Computed values

When rhombohedral AuIrS2 [R-3m, #166] (in the unit cell of AgIrS2) is calculated with DFT-r2SCAN, the average nearest-neighbor distance ⟨d_NN⟩ is 2.362 Å and the average distance from the Au site to its 2 nearest neighbors is 2.354 Å.
When cubic ScAgZn2 [Fm-3m, #225] is calculated with DFT (LDA), the lowest optical phonon frequency at Γ (imaginary shown as negative) is 140.5 cm-1.
We ran DFT-HSE06 on cubic SrCaPtCu [F-43m, #216] and found that its formation energy from the elements is -0.43 eV/atom.
When orthorhombic Mg2ZnCdTi2O8 [Imm2, #44] is calculated with DFT-r2SCAN, the electron effective mass m* is 0.94 m_e.
We ran DFT-HSE06 on monoclinic Sr4CdHgAs4 [Cm, #8] (remark: without LO-TO splitting) and found that its highest optical phonon frequency at Γ is 180 cm-1.
We ran DFT-PBEsol on CuGePO [R3m] (remark: doubtful: the gap is so narrow that the bands may be crossed or inverted) and found that its calculated E_g (direct) is 0.049 eV.
We ran DFT-PBEsol on trigonal Zr3AlC2N2 [P3m1, #156] and found that its intrinsic resistivity at 300 K is 51.1 μΩ-cm.
When Ga4AlSb5 [I-4] is calculated with PET-OMAD-S (machine-learned potential) (remark: without LO-TO splitting), the highest optical phonon frequency at Γ is 301 cm-1.